ScSb (space group P63/mmc), (11-20) surface, 4.1 Å film by WC (remark: doubtful: it includes the strain energy of another functional's geometry) → surface energy 0.9 J m⁻²
monoclinic Pb₃S₂Te(010) surface (space group C2/c), t_film = 6.5 Å by GGA-PBEsol → surface energy 0.5 J m⁻²
tetragonal Ir₈BaP₄(110) surface (space group I4/m), t_film = 7.3 Å by r²SCAN → surface energy 1.8 J m⁻²
NiAl5 (space group P-3m1), (10-10) surface, 4.9 Å film by MEAM (force field) → surface energy 0.9 J m⁻²
tetragonal Ti₅Te₄(110) surface (space group I4/m), t_film = 21.4 Å by HSE (remark: doubtful: it includes the strain energy of another functional's geometry) → surface energy 0.4 J m⁻²
tetragonal Ni₄Pt₄Fe(100) surface (space group I4/mmm), t_film = 7.8 Å by GGA-PBEsol → surface energy 2.6 J m⁻²
monoclinic Sn₂Pd₂La(110) surface (space group C2/m), t_film = 13.0 Å by HSE (remark: doubtful: it includes the strain energy of another functional's geometry) → surface energy 1.1 J m⁻²
rhombohedral ZrScP₂(11-20) surface (space group R-3m), t_film = 3.7 Å by PET-OMAD-S (machine-learned potential) → surface energy 1.6 J m⁻²
tetragonal AgAuPdY(100) surface (space group I-4m2), t_film = 6.2 Å by r²SCAN → surface energy 1.2 J m⁻²
tetragonal CrNa₂O₄(100) surface (space group I-42m), t_film = 8.3 Å by r²SCAN → surface energy 0.3 J m⁻²
hexagonal Zr₂Ge(10-10) surface (space group P-62m), t_film = 6.4 Å by GGA-PBEsol → surface energy 2.1 J m⁻²
tetragonal Mn₂Sc₂CSi₂(100) surface (space group I4/mmm), t_film = 7.5 Å by r²SCAN → surface energy 1.6 J m⁻²